First-principles data

According to HSE06 (relaxed in HSE06), substitutional N on the O site in amorphous Ga-Zn-O (Ga:Zn = 1:1) (on a threefold-coordinated O site with Ga neighbors at 1.85, 1.86 and 1.87 Å in the pristine host) (remark: a learned potential made the glass; not checked against measurements, and a related check on crystals missed; one site in one model) has a (+/0) CTL below the CBM of 1.47 eV, a (0/-) CTL below the CBM of 1.29 eV, a (+/-) CTL above the VBM of 1.79 eV, a (+/0) CTL above the VBM of 1.70 eV and a (0/-) CTL above the VBM of 1.88 eV.